bare Rh(111), band of the bend of CH bonded to two C and Rh (mixed with the bend of CH bonded to two C and Ru; the 6th highest in wavenumber of 6 such; 4 modes per cell) at the reacting site after the step RuCp2 → Ru(C5H5)* + C5H5*, 1.0 nm² cell
functional: r2SCAN+rVV10
remark: the product may have lower forms
assigned motion's contribution to the vibrational band: 73 %

amorphous Ga-Zn oxide (Ga:Zn = 2:1), Ga atom (with a share of the trapped electrons; neighbours O at 1.84, 1.86 and 2.03 Å; nearest metal Ga at 2.37 Å; 1.58 Å from the defect) at an O vacancy (charge 0; the missing O was bonded to 3 Ga; nearest metals Ga at 1.6 Å, Ga at 1.7 Å, Zn at 3.4 Å, Zn at 3.4 Å and Ga at 3.5 Å)
functional: HSE06 on r2SCAN geometries
remark: such values missed their lab check; a learned potential made the glass; includes a lasting rearrangement of the glass
C_Q (e²qQ/h) of ⁷¹Ga: 32.4 MHz
electric field gradient asymmetry parameter: 0.80

α-cristobalite SiO2(101) with 2.4 OSiMe3 and 2.4 OH per nm², band of the antisymmetric C-H stretch of CH3 bonded to Si (10 modes per cell) at the reacting site after the step O-H* + SiMe3(NMe2) → O-SiMe3* + HNMe2, 1.6 nm² cell
functional: rev-vdW-DF2
remark: not checked against measurements; one of several forms of this termination; the product may have lower forms
IR intensity per cell with the field normal to the surface: 12 km/mol

amorphous Ga-Zn-O with Ga:Zn = 1:5, O atom (neighbours Ga at 1.84 Å (which has 3 O), Zn at 1.98 Å (4 O), Zn at 2.01 Å (4 O), Zn at 2.26 Å (5 O); 2.86 Å from the defect) at an O vacancy (charge 0; the missing O was bonded to 2 Ga and 1 Zn; nearest metals Ga at 1.4 Å, Ga at 1.6 Å, Zn at 1.7 Å, Zn at 3.3 Å and Zn at 3.4 Å), 1 eV line broadening, absolute energy scale set by the measured peak of ZnO
functional: r2SCAN with half a core hole
remark: not checked against measurements; a learned potential made the glass
O K-edge absorption cross section at the 1st of 3 peaks: 0.92 Mb
σ_peak (O K-edge, 2nd of 3 peaks): 1.40 Mb
O K-edge XAS peak height (absolute cross section, 3rd of 3 peaks): 0.42 Mb

polar o-Hf₀.₂₅Zr₀.₇₅O₂ with 6.25% of the cations replaced by Ti, zero pressure, single Zr₂₃Hf₇Ti₂O₆₄ SQS realization, uniform (no nucleation or domain walls) switching through the tetragonal phase
functional: HSE06 on r2SCAN+rVV10 geometries
theoretical band gap Eg (at the transition state): 4.85 eV

aluminum nitride (AlN) (F4̄3m, no. 216), [100] tensile deformation with full transverse and shear relaxation
functional: r2SCAN meta-GGA
σ_true at 1% tensile strain: 2.04 GPa
σ_true at 2.5% tensile strain: 5.38 GPa
σ_true at 5% tensile strain: 11.6 GPa
σ_true at 7.5% tensile strain: 18.4 GPa
σ_true at 10% tensile strain: 25.8 GPa
σ_true at 12.5% tensile strain: 33.5 GPa

reaction Ru(CO)₄* → Ru(CO)₃* + CO* on Al-terminated RuAl(100) precovered with 1.9 CH₃CH(CH₂)CH₃ per nm², lateral cell area: 1.07 nm²
functional: rev-vdW-DF2
remark: this method missed its lab check on clean surfaces' barriers; an adsorbed state may be short-lived; it may split as it lands; the top lies below the separated reactants or products
intrinsic activation energy of the surface step, from the adsorbed reactant: -0.03 eV

bare Ta(110), F atom (bonded to 2 Ta of the surface) of reacted NF3 (split into N (on Ta) and 3 × F (on Ta)), coverage 0.81 per nm²
functional: r2SCAN ΔSCF on r2SCAN+rVV10 geometries
remark: its lab check passed, but had no case like this; other products may be lower
EB(F 1s) (EF = 0, calibrated to one experimental line): 684.75 eV

near-interface V_O, amorphous SiO₂ on 1L MoS₂, 4.5 Å into the amorphous SiO2 from interface 1, total charge 0, reaction: Si-Si + H2O → Si-OH + H-Si
functional: HSE06+D3(BJ)
remark: one path at one site in one model; may include a change elsewhere in the stack; the products have a lower arrangement; not checked against measurements
ETS − EFS: 2.76 eV

an N vacancy with added 2 H near the interface of Al2O3 on Al0.25Ga0.75N(0001), 1.5 Å into the Al0.25Ga0.75N from interface 1, the Ga face, (0001), of Al0.25Ga0.75N against Al2O3
functional: HSE06 hybrid DFT
remark: one site in one model; the defect moves or rebonds away from this site; includes a wider rearrangement of the stack; an unsure charge correction; its depth differs with its charge; not checked against measurements
E_bind(2 H) referenced to free atoms, positive for binding, q = +2 for both initial and final states: 3.47 eV

dititanium nitride (Ti₂N) (P4₂/mnm, no. 136), I bound to the Ti vacancy, I with 8 Ti and 2 N neighbors, host N shifted to off-lattice positions
functional: r2SCAN meta-GGA
remark: not checked against measurements; the lowest interstitial has a host atom off its site, which may take a high barrier to reach; in the undisturbed crystal it would dissolve less, bind to vacancies more strongly and perhaps move faster; the small cell strains the interstitial, raising its energy
ZPE-uncorrected E_bind(I_i–vacancy) with attraction taken as positive: 5.44 eV
Eb of interstitial I to the vacancy (with ZPE, Eb > 0 for attraction): 5.45 eV

gas-phase dissociative electron attachment e⁻ + MnCp(CO)2(CNMe) → MnCp(CO)(CNMe)⁻ + CO, CNMe: methyl isocyanide
functional: PBE0-D3(BJ)//ωB97X-D3(BJ)
remark: not checked against measurements; the double hybrid and the other functionals disagree
thermodynamic threshold energy at 0 K: 0.96 eV

near-interface C_O plus H in an a-HfO₂/a-In₃GaZn₂O₈ stack, 0.5 Å from interface 1 on the amorphous In₃GaZn₂O₈ side
functional: HISS
remark: one site in one model; a metastable level in HSE06; the passivant doesn't stay bonded at the defect; includes a wider rearrangement of the stack; the same calculation in HSE06 missed its lab check
defect level (+4/+3) above EV of a-In₃GaZn₂O₈: 1.98 eV

amorphous Ga-Zn oxide (Ga:Zn = 1:2), O atom (bonded to 1 Ga and 3 Zn at 1.84 to 2.30 Å), defect-free, quenched sample 3
functional: r2SCAN with semicore states
remark: such values missed their lab check; a learned potential made the glass
¹⁷O quadrupolar coupling constant C_Q: 3.27 MHz

MnCl₂ surface with (101̄4) orientation, reaction MnI* + Cl* → Mn vacancy + MnClI(g) at a top Mn atom (originally bonded to 5 Cl), A = 1.58 nm² per surface cell
functional: RPBE//r2SCAN+rVV10
remark: not checked against measurements
E_des of the etch product: 0.93 eV

reaction Ir(Me-amd)(CO)₂* → Ir(CH₃NC(CH₃)NCH₂)(CO)₂* + H* on Ir(111) precovered with 6.2 CH₃ per nm², 1.61 nm² cell, Me-amd: N,N'-dimethylacetamidinate
functional: rev-vdW-DF2
remark: this method missed its lab check on clean surfaces' barriers
intrinsic activation energy of the surface step, from the adsorbed reactant: 0.85 eV
TS energy vs. gas-phase reactant: -0.94 eV
change in transition-state energy from the clean surface, with both energies relative to the gas: 1.98 eV